DFT results

Crystal, Case, Functional, Remark, Result
reaction Ni(iPr-amd)* → Ni(CH3CH(CH3)NC(CH2)NCH(CH3)CH3)* + H* on Si-terminated NiSi2(111), "iPr-amd: N,N'-diisopropylacetamidinate", rev-vdW-DF2, "the barrier may be too low, as DFT didn't follow the whole path", carbon-hydrogen distance in the activated complex (bond being broken) 1.85 Å; magnitude of the TS imaginary frequency with the slab atoms held fixed 379 cm^-1; total net Bader charge of the adsorbed species in the TS geometry -1.37 e; ZPE correction to the forward barrier -0.22 eV
H interstitial at the (112)[1-10] symmetric tilt GB in C11b WSi2, A = 0.82 nm² per solute, r2SCAN, not checked against measurements, "effect of solute on work of separation, per solute atom, Rice-Wang (positive = cohesion-enhancing, negative = embrittling), ground-state solute site on either fracture surface -0.83 eV; change in the Griffith work of interfacial separation due to the solute (most stable site on either fracture surface) -0.16 J m⁻²; fracture-surface segregation energy, lowest over the sites of both surfaces, relative to interstitial solute in bulk WSi2 (negative = attractive) -1.92 eV"
"antipolar orthorhombic (Pbca) ZrO2 with La on 3.12% of the cation sites, Al on 3.12% of the cation sites and compensating vacancies on 1.56% of the O sites", "stress-free, one quasi-random Zr30LaAlO63 cell", PBEsol, not checked against measurements, shortest pseudocubic lattice parameter 5.023 Å; second-longest pseudocubic lattice parameter 5.079 Å; largest of the three pseudocubic cell lengths 5.241 Å
the aqueous oxidation of the Si-H bond of SiH(SiH3)2-H (a cluster model of silicon) by HO2⁻, "no further explicit waters, etchant at 1 mol/L", DLPNO-CCSD(T)/CBS//B3LYP-D4 plus ωB97M-V/SMD solvation, "this method missed its lab check; with so few waters the separated reactants lie too high, so the etchant seems too reactive", ΔG of the reactant complex vs. separated reactants (25 °C) 24.8 kJ mol⁻¹; ΔG(separated reactants → product complex) at 25 °C -436.7 kJ mol⁻¹
amorphous InGaZnO4 generated with a cooling rate of 3 K/ps, "Zn atom (bonded to 4 O; 2.89 Å from the defect) at an O vacancy holding one H (charge -1; as H on metal; the missing O was bonded to 3 In; nearest metals In at 1.9 Å, In at 1.9 Å, In at 2.0 Å, Zn at 2.9 Å and Ga at 3.5 Å)", LAK on r2SCAN geometries, "such values missed their lab check; a learned potential made the glass; metals trap two of the electrons, and in HSE06 such forms are almost never as stable as charge +1; includes a lasting rearrangement of the glass", nuclear quadrupole coupling constant C_Q of ⁶⁷Zn 19.3 MHz
cobalt cluster (n = 3) on a monolayer WSe2 support, "adsorption only, no surface reaction", PBEsol, the same calculation in r2SCAN+rVV10 missed its lab check; rests on an intact structure that is metastable against reacting with the surface, energy of the heaped or upright form less the flat-lying form -0.76 eV
"hydroxylated α-Al2O3(0001), with 15.3 bridging OH per nm²", "band of the C-C stretch of CH bonded to two C and Hf (mixed with the bend of CH bonded to two C and Hf; the 4th highest in wavenumber of 4 such; one mode per cell) at the reacting site after the step O-H* + Hf(MeCp)2Me(OMe) → O-Hf(MeCp)2(OMe)* + CH4, 1.4 nm² cell", PBEsol, "not checked against measurements; the product may have lower forms; rough, from few k-points", sum of the two in-plane components of the infrared intensity per cell 1.2 km/mol
non-crystalline In-Zn oxide of metal composition In:Zn = 1:2, "Zn atom (neighbours O at 1.94, 1.99, 2.06 and 2.24 Å; H at 1.66 Å; nearest metal Zn at 2.76 Å; 1.66 Å from the defect) at interstitial H (charge 0; as H on metal; nearest metals Zn at 1.7 Å, Zn at 1.8 Å, In at 2.8 Å, Zn at 2.9 Å and Zn at 3.3 Å)", LAK on r2SCAN geometries, a learned potential made the glass; the structure isn't a minimum in HSE06; the isotropic part lacks core polarization; this form is never the stable one in HSE06, isotropic ⁶⁷Zn hyperfine coupling constant -17.6 MHz; smallest-magnitude principal component of the zinc-67 hyperfine interaction -4.6 MHz; intermediate-magnitude principal component of the zinc-67 hyperfine interaction -16.5 MHz; largest-magnitude principal value of the ⁶⁷Zn hyperfine tensor -31.8 MHz
bare Ru(0001) surface, "reaction RuCp2 → C10H9Ru* + H* (by C-H scission; RuCp2 = bis(cyclopentadienyl)ruthenium) at a full inhibitor layer of acetylacetone (enol) (bound by Hacac → C5H7O2* + ½ H2; 2.5 per nm²), simulation cell cross-section 1.57 nm²", r2SCAN+rVV10, "the inhibitors move aside, over an unknown barrier", Bader charge on the reacting C atom in the transition state -0.25 e; Bader charge on the reacting H atom in the transition state -0.03 e
pyridine adsorbed on bare bixbyite In2O3(111), "molecular adsorption, coverage 0.56 nm⁻²", r2SCAN+rVV10, -, length of the shortest adsorbate-to-surface N-In bond 2.41 Å; largest change in d(C–N) from the free to the adsorbed molecule 0.012 Å
mono-H-terminated Si(100)-(2×1) (one H bonded to each dimer atom), "etch step (*Si)2(*SiH)SiF + HCl(g) → (*Si)2SiClF + *SiH2 (HCl breaking the Si-Si dimer bond), 1.18 nm^2 surface supercell", r2SCAN+rVV10, this method missed its lab check on barriers, "Ea from the adsorbed state 1.33 eV; transition-state energy relative to the separated reactants 1.10 eV; activation energy of the reverse reaction 2.22 eV; maximum energy climb along the reaction path, from any state to a later one 1.33 eV"
rocksalt MgO with 2 Mg replaced by Be in a supercell of 16 formula units, "one quasi-random cell, (001) film at -1% biaxial strain, space group P1, pseudocubic axes a ≤ b, single domain at 0 K and fixed strain", r2SCAN+rVV10 with PBEsol's Born charges and ε∞, "this method missed its lab check; r2SCAN+rVV10 misses the rise in permittivity seen in real (Be,Mg)O films", average static dielectric constant 9.62; static relative permittivity along the film normal 10.2; static relative permittivity along the a axis 8.89; static dielectric constant along b 9.77; c-axis static κ 10.2
the aqueous cleavage of the Si-H bond of Si(BH3⁻)(SiH3)(OH)-H (a cluster model of silicon with boron) by OH⁻, "3 further explicit waters, etchant at 1 mol/L, associative path", ωB97M-V/SMD//B3LYP-D4, this method missed its lab check; continuum solvation is poor at so high a charge, "E_elec(RC) rel. to isolated reactants -47.3 kJ mol⁻¹; electronic energy of the first transition state (Si-O bond formation) relative to the separated reactants 5.0 kJ mol⁻¹; relative electronic energy of the first intermediate (adduct, separated reactants = 0) 1.1 kJ mol⁻¹; ΔE(TS2, Si–H cleavage) relative to separated reactants 12.6 kJ mol⁻¹; ΔE_elec of INT2 (bond broken, new group on the center) vs. separated reactants -30.3 kJ mol⁻¹; ΔEel of the H-transfer transition state TS3 vs. separated reactants -15.3 kJ mol⁻¹"
"GeH2(SiH3)-H + H2O (aqueous Ge-H cleavage, SiGe cluster model)", "pure water, 3 explicit water molecules added, direct reaction, no adduct formed", ωB97M-V/SMD//B3LYP-D4, this method missed its lab check; ωB97M-V's barriers for Ge and SiGe are far above those from measured etch rates, "gas-phase electronic contribution to the activation free energy at 25 °C 191.6 kJ mol⁻¹; implicit-solvent correction to the activation free energy at 25 °C -40.4 kJ mol⁻¹; ΔZPE term of the free-energy barrier ΔG‡ at 25 °C -5.4 kJ mol⁻¹; thermal enthalpy term in the activation free energy at 25 °C -3.0 kJ mol⁻¹; ΔG‡ − ΔH‡ at 25 °C (entropic term, −TΔS‡) 46.1 kJ mol⁻¹"
the gas-phase reaction SiI3OCH3 → SiI2OCH3 + I, -, a collision-limit estimate on ωB97M-V//PBE0-D3(BJ) with Lindemann falloff, not checked against measurements, log10 of the upper limit to the rate constant in s⁻¹ at 300 °C in 100 Pa of N2 -8.9
the gas-phase dissociation SeCl(OMe) → SeCl + OCH3, -, CCSD(T)//ωB97X-D3(BJ), not checked against measurements, BDE(0 K) 2.39 eV
Nb2O5 glass, "one He atom, saddle-point configuration at one amorphous cell's Nb5O5 ring bottleneck, nearest atom 2.15 Å from the center in the gas-free matrix, minimum penetrant–matrix distance He–O 2.26 Å", r2SCAN+rVV10, a learned potential made the glass, Bader charge on He -0.02 e; displacement of the most displaced atom of the amorphous host 0.16 Å; ΔE_strain of the amorphous host 0.05 eV
attack of HF2⁻ in water that breaks the Si-Si dimer bond (SiH-Si) of a nine-atom Si(100) cage capped with H (a silicon cluster model), "3 added explicit waters, c(etchant) = 1 mol/L, along the associative path", LC-ωPBE-D3(BJ)/SMD//B3LYP-D4, this method missed its lab check; the change with temperature is unreliable, base-10 logarithm of the per-bond Eyring rate in s⁻¹ at 80 °C and an etchant concentration of 1 mol L⁻¹ -2.8
supported Ti_4 cluster on bare MgO(100), "lowest-energy structure found, unreacted with the surface", PBEsol, the same calculation in r2SCAN+rVV10 missed its lab check, "energy gain per atom on clustering of isolated adatoms (positive if clustering is favorable) 1.79 eV; adatom detachment energy (one atom, final state an isolated adatom) 3.03 eV; E_form per atom (vs. bulk metal) 2.11 eV; binding energy per atom relative to free atoms (positive = bound) 3.72 eV; ΔE of fission into supported clusters of size 2 and 2 3.00 eV"
dissociative electron attachment to gas-phase SnClBr3 yielding Cl⁻ and SnBr3, -, CCSD(T)//ωB97X-D3(BJ), not checked against measurements, reaction threshold energy from thermochemistry at 0 K -0.02 eV
4H-SiC (P63mc) doped with gallium to 1.0×10²¹ cm⁻³ (2.08% of the carbon sites), "dopants: neutral and periodic, site: hexagonal, neighbors: 4 Si, lattice: undoped r2SCAN, site symmetry: 3m, SOC: off", r2SCAN, "not checked against measurements; another form is close in energy, and other methods may prefer it; the valence band edge is ill-defined", calculated mean energy of the majority-spin in-gap impurity band above the valence band maximum 0.66 eV; calculated minimum energy E_min of the impurity-derived majority-spin gap states (vs. VBM) 0.57 eV; calculated in-gap impurity band (IB) upper edge for majority spin (VBM = 0) 0.77 eV; electron filling of the in-gap majority-spin dopant band 100 %; Ga character of the majority-spin in-gap impurity band 29 %; combined contribution of the sites adjacent to the Ga dopant to the spin-majority defect band in the gap 23 %
"In-Ga-Zn oxide (amorphous, 1:4:1 metal atomic ratio)", "O atom (bonded to 4 Ga; 3.60 Å from the defect) at an O vacancy holding one H (charge -1; as H on metal; the missing O was bonded to 3 Ga; nearest metals Ga at 1.8 Å, Ga at 2.2 Å, Ga at 2.4 Å, Ga at 2.8 Å and Zn at 3.2 Å)", r2SCAN, "such values missed their lab check; a learned potential made the glass; it may ionize in a larger cell; metals trap two of the electrons, and in HSE06 such forms are almost never as stable as charge +1", C_Q(¹⁷O) 2.70 MHz; EFG asymmetry parameter η 0.30
Al on Ga's site with added H near the interface of amorphous Al2O3 on amorphous InGa3Zn2O8, 0.3 Å into the amorphous InGa3Zn2O8 from interface 1, HSE06, one site in one model; shallow levels aren't counted, stable charge q between the valence and conduction band edges of a-InGa3Zn2O8 1 e
substitutional Cu on Ru sites at the RuAl(110)/3C-SiC(111) interface (Si-terminated SiC), "1.64 nm² of interface per solute atom, surface cell ratio 13:20, relative rotation 16.1°, residual SiC strain 0.8% / -1.3%", RPBE, "not checked against measurements; an idealized interface, with no sites tried inside the SiC", energy change on moving the solute from a substitutional site in bulk RuAl to the most stable segregation site -0.35 eV